r²SCAN run on Pt_Si–H complex near the Si(001)/Si4O5N2 interface, 3.4 Å from interface 1 on the Si side (remark: one site in one model; this method missed its lab check) finished: Pt–H bond length in charge state 0 = 1.644 Å, harmonic Pt-H stretch wavenumber, charge state 0 = 1909 1/cm, anharmonic Pt–H stretching frequency, charge state 0 = 1845 1/cm, harmonic vibrational frequency of the Pt-D stretch, charge 0 = 1354 1/cm, anharmonic stretch wavenumber of the Pt-D bond, charge 0 = 1321 1/cm
RPBE run on Sigma 3 (111)[1-10] symmetric tilt GB in fcc silver, laterally clamped tension normal to the boundary at 0 K, bicrystal with 12 sites, least width 2.9 Å, boundary spacing 14 Å, 450 eV energy cutoff, clean bicrystal length as gauge length, tension counted positive finished: normal component of stress at 0% extension = -0.9 GPa, normal component of stress at 3% extension = 2.4 GPa, normal component of stress at 6% extension = 4.9 GPa, normal component of stress at 9% extension = 6.9 GPa, normal component of stress at 12% extension = 8.4 GPa, normal component of stress at 15% extension = 9.2 GPa
BEEF-vdW + harmonic transition-state theory on rescaled rev-vdW-DF2 geometries and vibrations run on outward diffusion of O at the Al-terminated γ-TiAl(110) surface, indices of the four-atom cell, the most weakly bound atom of an adsorbed layer of 10.2 O atoms/nm² (7 per cell), with the others left on the surface, from its most stable site up to 2.15 Å deep to that on the surface (remark: not checked against measurements; metastable, as a structure with another adatom moved lies lower; a lower minimum on the inner side makes the barrier from there higher; the saddle leads to a state with another adatom moved) finished: rate constant at 200 °C expressed as log₁₀(k/s⁻¹) = 6.9, rate constant at 300 °C expressed as log₁₀(k/s⁻¹) = 8.0, rate constant at 400 °C expressed as log₁₀(k/s⁻¹) = 8.8
r²SCAN+rVV10 run on clean Si(100)-p(2×2) with buckled dimers, gain peak (mostly the rock of CH3 bonded to N; the higher in wavenumber of 2 such) in the infrared difference spectrum (after less before, reacting groups only, field normal to the surface, 20 cm-1 line width) of the step SiMe3(NMe2) → SiMe3* + NMe2*, in-plane cell area of 1.2 nm² (remark: not checked against measurements; the product may have lower forms) finished: per-cell gain in infrared absorption intensity, given as that of one equally tall line = 7.9 km/mol
r²SCAN + one-dimensional multiphonon theory with HSE06 coupling run on beta-Si3N4, complex formed by Si on the N site and H in an interstitial position, at the N site with 3 Si neighbors (average distance 1.73 Å), spin moment 0 μB in the +2 charge state and 1 μB in the +1 charge state, with the +1 charge state in a metastable structure (remark: one charge is never the lowest (negative U); the pair isn't bound at some charges; such values missed their lab check badly, and real capture can be far faster) finished: σp(T = 300 K) for direct multiphonon capture of a hole at a defect of charge +1 = 3.2e-20 cm²
r²SCAN on r²SCAN+rVV10 geometries run on bare W(110), adsorbed product of the step OH* → O* + H* (earlier: OH is adsorbed alone), coverage 0.88 per nm² (remark: the product may have lower forms) finished: Φ (with adsorbate) = 4.88 eV
LAK on r²SCAN geometries run on amorphous Ga-Zn-O with Ga:Zn = 1:5, H on metal at an O vacancy holding two H (charge 0) (remark: such values missed their lab check, which had only other elements; a learned potential made the glass; most sites include a lasting rearrangement of the glass) finished: mean magnitude of the nuclear quadrupole coupling constant C_Q of ²H over the 4 sites bonded to 3 Zn = 0.049 MHz
ωB97M-V//r²SCAN+rVV10 run on chlorinated α-Al2O3(0001), with 5.1 terminal Cl and 5.1 bridging OH per nm², reaction O-H* + Hf(NEtMe)4 → O-Hf(NEtMe)3* + HNEtMe (first ligand exchange), 1.37 nm² cell (remark: not checked against measurements) finished: adsorption energy of the reactant before it reacts (negative values mean binding) = -0.66 eV, reaction energy at the most stable site found, from separated reactants to separated products = -1.68 eV
r²SCAN run on a-InGaZnO (In:Ga:Zn = 3:2:1), Zn atom (bonded to 4 O; 2.50 Å from the defect) at interstitial H (charge +1; as a hydroxyl; nearest metals Zn at 2.4 Å, In at 2.5 Å, Zn at 2.5 Å, Ga at 2.6 Å and Zn at 2.7 Å) (remark: not checked against measurements; a learned potential made the glass; without the cell's charged background, about 0.2 eV higher per unit of positive charge; with the core hole its sign may differ) finished: Zn 1s XPS binding energy shift (initial-state approximation) referenced to the mean of all Zn sites in the defect-free film = 0.57 eV, Zn 1s binding energy shift without final-state effects, relative to the same atom in the absence of the defect = 0.32 eV
r²SCAN+rVV10 run on initially bare Cu2O(111), after adsorbing 2.4 HCl per nm², 1.24 nm² cell (remark: a rebuilt layer, which a real surface needn't reach; from a provisional projection) finished: mean Cl-Cu ICOHP for added Cl bonded to 1 Cu = -3.05 eV, ICOBI-derived mean bond order of Cl–Cu bonds formed by added Cl having 1 Cu in the first coordination shell = 0.46
r²SCAN run on a-InGaZnO (In:Ga:Zn = 1:1:2), In atom (with a share of the trapped electrons; neighbours O at 2.09, 2.23, 2.23 and 2.42 Å; nearest metal Zn at 2.74 Å; 4.04 Å from the defect) at interstitial H (charge -1; as a hydroxyl; nearest metals Zn at 2.2 Å, In at 2.4 Å, Zn at 2.4 Å, Zn at 2.7 Å and Zn at 3.0 Å) (remark: a learned potential made the glass; it may ionize in a larger cell; metals trap two of the electrons, and in HSE06 such forms are almost never as stable as charge +1) finished: change in s-orbital occupation in the atomic sphere relative to the same atom in the defect-free structure = 0.17
HSE06 ΔSCF on r²SCAN+rVV10 geometries run on amorphous InGaZnO4 with 6.9 OH groups/nm², Mo atom (in a molecule with no bond to the surface; bonded to 6 C) of intact adsorbed Mo(CO)6, adsorbed at a surface density of 0.86 × 10¹⁴ per cm² (remark: not checked against measurements; one small patch, and a learned potential made the glass; the surface is metastable, as it has a lower form; less sure for a transition metal in a compound) finished: Mo 3d5/2 XPS binding-energy shift relative to Mo bonded to 6 C in gas-phase molybdenum hexacarbonyl = -1.13 eV
r²SCAN on an unrelaxed geometry taken from a crystal run on gaseous Fe3(CO)9S2, corresponding to the crystal of space group P-1 with a primitive cell of 2 formula units finished: E[S = 1] − E[S = 0] = 155 kJ/mol, E[S = 2] − E[S = 0] = 330 kJ/mol, E[S = 3] − E[S = 0] = 510 kJ/mol, E[S = 4] − E[S = 0] = 722 kJ/mol, E[S = 5] − E[S = 0] = 959 kJ/mol, E[S = 6] − E[S = 0] = 1262 kJ/mol
ωB97M-V/SMD//B3LYP-D4 run on the aqueous cleavage of the Sn-O bond of Sn(OH)3-OZn(OH)(H2O)2 (a cluster model of an oxide of In, Ga, Zn or Sn, such as IGZO or ITO) by H2O2 (keeping its O-O bond), 3 further explicit waters, etchant at 1 mol/L, a path on which the metal first binds the new group (remark: this method missed its lab check; includes the metal's uptake of water; the metal may hold too few waters; forms with a further bridge, which can be much lower, were left out) finished: Gibbs free energy of association of the separated reactants into the reactant complex at 25 °C = -103.0 kJ/mol, ΔG_TS1 relative to the sum of the isolated reactants (Sn–O bond making, T = 25 °C) = -60.6 kJ/mol, ΔG of the first intermediate (bond unbroken, new non-aqua ligand on the metal) vs. separated reactants at 25 °C = -83.8 kJ/mol, free energy of the second transition state (2 hydrogen transfers) with respect to the isolated reactants at 25 °C = -68.6 kJ/mol, relative free energy of the bond-intact second intermediate bearing a new non-aqua ligand on the metal (25 °C, sum of isolated reactants set to zero) = -103.1 kJ/mol, G_rel of the 3rd TS (Sn-O bond-breaking step, T = 25 °C, zero at isolated reactants) = -51.8 kJ/mol
HSE06 run on ZrSiO4 [I41/amd], interstitial C, with the pure elements as reservoirs (remark: a lower state may be missing; not checked against measurements) finished: formation energy ΔEf with the Fermi level at the center of the bandgap = 6.73 eV, equilibrium charge state for a mid-gap Fermi level = 2 e, E_f(q = +4, EF = E_VBM) = -4.74 eV, E_f(q = +2, EF = E_VBM) = 0.28 eV, E_f(q = 0, EF = E_VBM) = 6.75 eV, E_f(q = -1, EF = E_VBM) = 10.80 eV
LAK on r²SCAN geometries run on amorphous Ga-Zn oxide (Ga:Zn = 1:2), Zn atom (bonded to 3 O and 1 H; to 4 O without the defect; 1.73 Å from the defect) at an O vacancy with one H 2.1 Å away (charge +1; as H on metal; the missing O was bonded to 3 Ga; the metals nearest to the vacant site are Ga at 1.9 Å, Ga at 2.2 Å, Ga at 2.4 Å, Zn at 2.6 Å and Zn at 2.7 Å) (remark: such values missed their lab check; a learned potential made the glass) finished: ⁶⁷Zn NQCC (C_Q) = 20.4 MHz
PBE0-D3(BJ)//ωB97X-D3(BJ) run on gas-phase protolysis Pt(CH3)CpF2 + HF → PtCpF3 + CH4 (remark: the same calculation in ωB97M-V missed its lab check on transition metals' reaction enthalpies) finished: H(products) − H(reactants) at 298 K = 62.2 kJ/mol
LAK on r²SCAN geometries run on amorphous In-Ga oxide (In:Ga = 2:1), O atom (bonded to 4 In at 2.09 to 2.52 Å), defect-free, quenched sample 3 (remark: such values missed their lab check; a learned potential made the glass) finished: ¹⁷O quadrupolar coupling constant C_Q = 3.18 MHz
r²SCAN-D4/SMD//B3LYP-D4 run on the aqueous cleavage of the Si-N bond of SiF3-N(SiH3)2 (a cluster model of silicon nitride) by OH⁻, 1 further explicit water, etchant at 1 mol/L, associative path (remark: this method missed its lab check; the change with temperature is unreliable; with so few waters the barrier may be far off; ωB97M-V's Si-N barriers are far below those from measured etch rates) finished: log10 of the pseudo-first-order Eyring rate constant per bond in s⁻¹ at 80 °C and 1 mol/L etchant = 0.7
harmonic transition-state theory on r²SCAN+rVV10//rev-vdW-DF2 run on reaction Ir(C2H4)2(Cp)* → Ir(C2H4)2* + (Cp)* on Ir(211) precovered with 1.6 (Cp) per nm², in-plane cell area 1.82 nm² (remark: the same calculation in rev-vdW-DF2 missed its lab check on clean surfaces' barriers; the barrier may be too high, as the path starts above the reactants' lowest state; the saddle has no imaginary mode on a rigid slab; may be too fast, as any rise to the separated fragments isn't counted) finished: log10 of the reactive uptake coefficient at 300 °C, excluding site blocking by the layer = 0.0
RPBE//rev-vdW-DF2 run on SiH2CH3 adsorbed on Ni/Si-terminated NiSi(111) precovered with 1.3 iPr-amd per nm², 1.54 nm² cell, iPr-amd: N,N'-diisopropylacetamidinate (remark: the same calculation in rev-vdW-DF2 missed its lab check on clean surfaces; the clean surface's cell may differ in width) finished: shift in adsorption energy vs. the clean surface (positive if weaker) = 0.57 eV
LDA run on polar Pca2₁ phase of HfO2 with 6.25 cat.% Gd and compensating vacancies on 1.56% of O sites, (111) film, εxx = εyy = 0%, single SQS cell (Hf30Gd2O63), lowest unconstrained switching pathway found, 32 f.u. switched (remark: not checked against measurements) finished: barrier height for polarization switching = 42.8 meV per formula unit
r²SCAN+rVV10 run on WO3 in non-crystalline form, reaction W-O + H2O → W-OH + H-O of one molecule with one W-O bond, single typical site: bond length 1.83 Å, W under attack with 6 O neighbors, departing O with 2 W neighbors and a bond angle of 112° (remark: barely checked against measurements; a learned potential made the glass; its cells are open ones, with large voids; probably about 0.2 eV too low, to judge by coupled cluster on molecules; the search is unsure in glasses with a metal; the attacked bond doesn't fully break) finished: transition-state energy relative to the gas-phase molecule and pristine glass = 0.40 eV
r²SCAN-D4//rev-vdW-DF2 run on solid Cr(tmeda)(BH4)2, molecular crystal, space group C2/c, 2 formula units per primitive cell (remark: the same calculation in rev-vdW-DF2 missed its lab check on differences between like compounds) finished: vibrationless sublimation energy Δ_subE at 0 K = 149.3 kJ/mol, latent heat of sublimation at 298 K = 142.7 kJ/mol, change in D4 dispersion energy on sublimation (static, gas minus crystal) = 54.5 kJ/mol